[RPBE on r²SCAN geometries] Nb4N3 (I4/mmm), dissolved Ru, rich limits set by the pure elements or spontaneous vacancies, ignoring other compounds (remark: the same calculation in r2SCAN missed its lab check): Nb-rich equilibrium activation enthalpy of diffusion via V_Nb, with its most stable site as the zero of energy = 4.30 eV, Q (V_Nb mechanism, equilibrium, N-rich, from the most stable site) = 2.93 eV